Computed values

crystal  space group  theory  result
La2GaSi3  No. 25  DFT (r2SCAN)  La 5d electron count per atom (filled states) 2.2; La 5d-band center vs. EF (occupied states) -2.51 eV; La 4f electron count per atom (filled states) 0.2; La 4f-band center vs. EF (occupied states) -1.55 eV; Ga 4s electron count per atom (filled states) 1.0; Ga 4s-band center vs. EF (occupied states) -7.74 eV
Y2AsSe  No. 166  DFT (r2SCAN)  Y 4d electron count per atom (filled states) 2.0; As 4s electron count per atom (filled states) 1.5; As 4s-band center vs. EF (occupied states) -11.53 eV; As 4p electron count per atom (filled states) 4.0; As 4p-band center vs. EF (occupied states) -3.39 eV; Se 4p electron count per atom (filled states) 4.7
BaCu2Bi2  No. 129  r²SCAN+rVV10  Bi 6p electron count per atom (filled states) 4.1; Bi 6p-band center vs. EF (occupied states) -2.78 eV
Fe2Ni2Pd2Pt  No. 12  DFT (r2SCAN)  Fe 3d electron count per atom (filled states) 6.5; Fe 3d-band center vs. EF (occupied states) -3.67 eV; Ni 3d electron count per atom (filled states) 8.8; Ni 3d-band center vs. EF (occupied states) -2.05 eV; Pd 4d electron count per atom (filled states) 9.3; Pd 4d-band center vs. EF (occupied states) -3.57 eV
EuAl3(BO3)4 (europium aluminum borate)  No. 5  DFT (r2SCAN)  Eu 5d electron count per atom (filled states) 1.1; occupied Eu 5d band centre relative to the VBM -3.33 eV; Eu 4f electron count per atom (filled states) 6.2; occupied Eu 4f band centre relative to the VBM -1.07 eV; Al 3p electron count per atom (filled states) 0.7; occupied Al 3p band centre relative to the VBM -4.66 eV
MnPt5Sn  P4/mmm  DFT (r2SCAN)  Mn 3d electron count per atom (filled states) 5.5; Mn 3d-band center vs. EF (occupied states) -2.86 eV; Pt 5d electron count per atom (filled states) 9.0; Pt 5d-band center vs. EF (occupied states) -3.19 eV; Sn 5s electron count per atom (filled states) 1.4; Sn 5s-band center vs. EF (occupied states) -8.09 eV
RhPt4In  No. 12  DFT (r2SCAN)  Rh 4d electron count per atom (filled states) 8.3; Rh 4d-band center vs. EF (occupied states) -2.41 eV; Pt 5d electron count per atom (filled states) 9.0; Pt 5d-band center vs. EF (occupied states) -3.28 eV; In 5s electron count per atom (filled states) 1.1; In 5s-band center vs. EF (occupied states) -7.10 eV
PdSBr3  C2/c  r²SCAN+rVV10  Pd 4d electron count per atom (filled states) 8.7; occupied Pd 4d band centre relative to the VBM -3.75 eV; S 3p electron count per atom (filled states) 4.0; Br 4p electron count per atom (filled states) 5.2; occupied Br 4p band centre relative to the VBM -2.47 eV